Computed values

Task: estimate the DFT-r2SCAN result for substitutional Fe on the Au site at the maximum of the generalized stacking fault energy (GSFE) curve for 1/6[112̄] slip on the (111) plane in gold (Au) in Fm3̄m, no. 225.
Answer: magnetic moment of Fe (on the site nearest the fault plane) 3.30 μB and magnetic moment of Fe (far from the fault) 3.28 μB

Q: What does PBEsol on r2SCAN geometries give for Fe on B's site in HfB2 in P6/mmm?
A: The magnetic moment of Fe is 0.15 μB.

Task: estimate the RPBE on r2SCAN geometries result for diffusion of interstitial Fe in zirconium diboride (ZrB₂) in P6/mmm, no. 191.
Answer: magnetic moment of Fe (in the lowest state) 0.67 μB

Task: estimate the RPBE on r2SCAN geometries result for Fe diffusing by the vacancy mechanism in titanium disilicide (TiSi₂) in Cmcm, no. 63 (on the Ti site, paired with a V_Ti, axes a < c < b).
Answer: magnetic moment of Fe (at the transition state) 0.42 μB